| compound | symmetry | theory | V/N [Å³/atom] |
|---|---|---|---|
| tetragonal Na₂TaNbO₆ | #123 | r²SCAN | 12 |